Computed values

[scalar-relativistic LDA] isolated neutral Xe–Ir diatomic system, lowest potential curve found, separated-atom asymptote set to zero (remark: not checked against measurements; lacks spin-orbit coupling, which matters here): interatomic potential at 1.2 Å = 134.9 eV, interatomic potential at 1.3 Å = 86.47 eV, interatomic potential at 1.4 Å = 55.10 eV, interatomic potential at 1.5 Å = 34.88 eV, interatomic potential at 1.6 Å = 21.76 eV, interatomic potential at 1.8 Å = 7.753 eV
[scalar-relativistic ωB97M-V] isolated neutral Ca–Hf diatomic system, lowest potential curve found, separated-atom asymptote set to zero (remark: not checked against measurements; lacks spin-orbit coupling, which matters here): interatomic potential at 1 Å = 142.7 eV, interatomic potential at 1.1 Å = 93.35 eV, interatomic potential at 1.2 Å = 61.97 eV, interatomic potential at 1.3 Å = 41.76 eV, interatomic potential at 1.4 Å = 28.38 eV, interatomic potential at 1.5 Å = 19.40 eV
[scalar-relativistic ωB97M-V] an isolated pair of neutral Cd and Sb atoms, lowest electronic state found, relative to the separate atoms (remark: not checked against measurements): interatomic potential at 0.8 Å = 690.9 eV, interatomic potential at 0.9 Å = 440.3 eV, interatomic potential at 1 Å = 284.4 eV, interatomic potential at 1.1 Å = 182.9 eV, interatomic potential at 1.2 Å = 117.7 eV, interatomic potential at 1.3 Å = 76.29 eV
[scalar-relativistic LDA] an isolated pair of neutral F and Ru atoms, lowest electronic state found, relative to the separate atoms (remark: not checked against measurements): interatomic potential at 0.5 Å = 785.1 eV, interatomic potential at 0.6 Å = 421.5 eV, interatomic potential at 0.7 Å = 229.9 eV, interatomic potential at 0.8 Å = 130.0 eV, interatomic potential at 0.9 Å = 75.67 eV, interatomic potential at 1 Å = 43.97 eV
[scalar-relativistic LDA] neutral La atom interacting with a second neutral La atom in vacuum, lowest potential curve found, separated-atom asymptote set to zero (remark: not checked against measurements): interatomic potential at 0.8 Å = 767.5 eV, interatomic potential at 0.9 Å = 485.1 eV, interatomic potential at 1 Å = 319.0 eV, interatomic potential at 1.1 Å = 217.1 eV, interatomic potential at 1.2 Å = 150.3 eV, interatomic potential at 1.3 Å = 104.9 eV
[scalar-relativistic Hartree-Fock] isolated neutral Ar–Mo diatomic system, lowest potential curve found, separated-atom asymptote set to zero (remark: not checked against measurements): interatomic potential at 0.25 Å = 8159.8 eV, interatomic potential at 0.3 Å = 5390.6 eV, interatomic potential at 0.35 Å = 3766.1 eV, interatomic potential at 0.4 Å = 2627.5 eV, interatomic potential at 0.45 Å = 1874.9 eV, interatomic potential at 0.5 Å = 1381.5 eV
[scalar-relativistic CCSD(T)] isolated neutral N–In diatomic system, lowest potential curve found, separated-atom asymptote set to zero (remark: not checked against measurements): interatomic potential at 1.6 Å = 1.097 eV, interatomic potential at 1.8 Å = -0.788 eV, interatomic potential at 2 Å = -1.452 eV
[scalar-relativistic MP2] isolated neutral Ne–Os diatomic system, lowest potential curve found, separated-atom asymptote set to zero (remark: not checked against measurements; lacks spin-orbit coupling, which matters here): interatomic potential at 2.6 Å = 0.255 eV, interatomic potential at 2.8 Å = 0.136 eV, interatomic potential at 3 Å = 0.067 eV
[scalar-relativistic ωB97M-V] isolated neutral Na–Xe diatomic system, lowest potential curve found, separated-atom asymptote set to zero (remark: not checked against measurements): interatomic potential at 0.6 Å = 676.4 eV, interatomic potential at 0.7 Å = 423.4 eV, interatomic potential at 0.8 Å = 264.2 eV, interatomic potential at 0.9 Å = 166.4 eV, interatomic potential at 1 Å = 108.1 eV, interatomic potential at 1.1 Å = 73.09 eV
[scalar-relativistic CCSD(T)] isolated neutral Br–Nb diatomic system, lowest potential curve found, separated-atom asymptote set to zero (remark: not checked against measurements; less sure, as one determinant describes the pair poorly): interatomic potential at 1.8 Å = 2.416 eV
[scalar-relativistic CCSD(T)] an isolated pair of neutral Rb and Pb atoms, lowest electronic state found, relative to the separate atoms (remark: not checked against measurements): interatomic potential at 1 Å = 280.6 eV
[scalar-relativistic PBE0] isolated neutral O–Cu diatomic system, lowest potential curve found, separated-atom asymptote set to zero (remark: not checked against measurements): interatomic potential at 0.4 Å = 901.7 eV, interatomic potential at 0.45 Å = 625.1 eV, interatomic potential at 0.5 Å = 441.4 eV, interatomic potential at 0.6 Å = 233.4 eV, interatomic potential at 0.7 Å = 131.6 eV, interatomic potential at 0.8 Å = 76.94 eV
[scalar-relativistic Hartree-Fock] isolated neutral As–Cs diatomic system, lowest potential curve found, separated-atom asymptote set to zero (remark: not checked against measurements): interatomic potential at 0.7 Å = 892.2 eV, interatomic potential at 0.8 Å = 545.2 eV, interatomic potential at 0.9 Å = 341.3 eV, interatomic potential at 1 Å = 223.0 eV, interatomic potential at 1.1 Å = 151.0 eV, interatomic potential at 1.2 Å = 104.4 eV
[scalar-relativistic ωB97M-V] isolated neutral Cl–Ag diatomic system, lowest potential curve found, separated-atom asymptote set to zero (remark: not checked against measurements): interatomic potential at 2 Å = -2.607 eV
[scalar-relativistic ωB97M-V] isolated neutral Li–Se diatomic system, lowest potential curve found, separated-atom asymptote set to zero (remark: not checked against measurements): interatomic potential at 1.4 Å = 3.443 eV, interatomic potential at 1.5 Å = 1.440 eV, interatomic potential at 1.6 Å = 0.044 eV, interatomic potential at 1.8 Å = -1.721 eV, interatomic potential at 2 Å = -2.665 eV
[scalar-relativistic MP2] isolated neutral Sn–Ta diatomic system, lowest potential curve found, separated-atom asymptote set to zero (remark: not checked against measurements; lacks spin-orbit coupling, which matters here; less sure, as one determinant describes the pair poorly): interatomic potential at 1.6 Å = 21.16 eV
[scalar-relativistic Hartree-Fock] an isolated pair of neutral Be and Mo atoms, lowest electronic state found, relative to the separate atoms (remark: not checked against measurements): interatomic potential at 1.4 Å = 8.865 eV, interatomic potential at 1.5 Å = 6.546 eV, interatomic potential at 1.6 Å = 4.912 eV, interatomic potential at 1.8 Å = 2.752 eV, interatomic potential at 2 Å = 1.220 eV, interatomic potential at 2.2 Å = 0.410 eV
[scalar-relativistic CCSD(T)] isolated neutral Au–Pb diatomic system, lowest potential curve found, separated-atom asymptote set to zero (remark: not checked against measurements; lacks spin-orbit coupling, which matters here): interatomic potential at 1.2 Å = 169.8 eV, interatomic potential at 1.3 Å = 111.0 eV, interatomic potential at 1.4 Å = 71.80 eV, interatomic potential at 1.5 Å = 46.20 eV, interatomic potential at 1.6 Å = 28.88 eV, interatomic potential at 1.8 Å = 10.08 eV
[scalar-relativistic r2SCAN] isolated neutral Cu–Hf diatomic system, lowest potential curve found, separated-atom asymptote set to zero (remark: not checked against measurements): interatomic potential at 0.35 Å = 7437.0 eV, interatomic potential at 0.4 Å = 4997.5 eV, interatomic potential at 0.45 Å = 3476.2 eV, interatomic potential at 0.5 Å = 2486.0 eV, interatomic potential at 0.6 Å = 1328.7 eV, interatomic potential at 0.7 Å = 719.2 eV
[scalar-relativistic Hartree-Fock] isolated neutral Se–Bi diatomic system, lowest potential curve found, separated-atom asymptote set to zero (remark: not checked against measurements): interatomic potential at 0.35 Å = 9697.1 eV, interatomic potential at 0.4 Å = 6710.7 eV, interatomic potential at 0.45 Å = 4740.1 eV, interatomic potential at 0.5 Å = 3380.1 eV, interatomic potential at 0.6 Å = 1827.3 eV, interatomic potential at 0.7 Å = 1069.5 eV
[scalar-relativistic MP2] isolated neutral N–Mn diatomic system, lowest potential curve found, separated-atom asymptote set to zero (remark: not checked against measurements; far from CCSD(T), as second order isn't enough): interatomic potential at 1.1 Å = 6.764 eV, interatomic potential at 1.2 Å = 1.724 eV
[scalar-relativistic PBE0] isolated neutral Ge–Se diatomic system, lowest potential curve found, separated-atom asymptote set to zero (remark: not checked against measurements): interatomic potential at 1.2 Å = 45.48 eV, interatomic potential at 1.3 Å = 27.79 eV, interatomic potential at 1.4 Å = 15.93 eV, interatomic potential at 1.5 Å = 7.966 eV, interatomic potential at 1.6 Å = 2.684 eV, interatomic potential at 1.8 Å = -2.890 eV
[scalar-relativistic r2SCAN] isolated neutral He–Na diatomic system, lowest potential curve found, separated-atom asymptote set to zero (remark: not checked against measurements): interatomic potential at 0.05 Å = 4641.1 eV, interatomic potential at 0.07 Å = 2991.7 eV, interatomic potential at 0.1 Å = 1814.7 eV, interatomic potential at 0.125 Å = 1291.0 eV, interatomic potential at 0.15 Å = 955.9 eV, interatomic potential at 0.2 Å = 565.6 eV
[scalar-relativistic CCSD(T)] an isolated pair of neutral Li and Ta atoms, lowest electronic state found, relative to the separate atoms (remark: not checked against measurements; lacks spin-orbit coupling, which matters here): interatomic potential at 2.2 Å = -0.613 eV